Calculated properties

- In3Te4 (space group R-3m), -1% biaxial strain in the (0001) plane: r2SCAN+D3(BJ) DOS within ~0.2 eV of EF 0.199 states/eV per atom, E(ε) − E(0) 1.526 meV/atom, ⟨σ∥⟩ (tension positive) -0.880 GPa
- AlNb2 (space group I4/mmm): r2SCAN+SOC DOS within ~0.2 eV of EF 1.020 states/eV per atom, average vF 2.807 10⁵ m/s
- S4WZr (space group P2/m): DFT (LDA) DOS within ~0.2 eV of EF 0.533 states/eV per atom
- SiTiZr (space group I4/mmm): DFT (PBEsol) DOS within ~0.2 eV of EF 0.882 states/eV per atom
- IrMoNbRu (space group Pmmm): DFT (r2SCAN) DOS within ~0.2 eV of EF 0.957 states/eV per atom, average vF 5.393 10⁵ m/s, Drude plasma energy ħω_p averaged over directions 7.793 eV, (ρλ)_avg over directions 5.241 10⁻¹⁶ Ω m²
- AgSiY2 (space group Amm2): MS-PBEl DOS within ~0.2 eV of EF 0.665 states/eV per atom, average vF 2.745 10⁵ m/s
- AgBa2FeO6 (space group Fm-3m): DFT (PBEsol) (remark: not the ground state) DOS within ~0.2 eV of EF 0.577 states/eV per atom, spin polarization around the Fermi energy -28.98 %, G_VRH 60.59 GPa, VRH-averaged elastic modulus E 156.7 GPa, largest atomic spin magnetic moment 2.330 μB, Voigt-Reuss-Hill Poisson ratio ν_VRH 0.293
- Ba2HgNi (space group R3m), keeping the Ba2NiZn lattice: r2SCAN+rVV10 DOS within ~0.2 eV of EF 0.869 states/eV per atom, average vF 2.877 10⁵ m/s